Calculations on CoAu5 (space group Cmmm) with DFT-PBEsol (remark: not the ground state) yield an energy of formation of 0.15 eV/atom.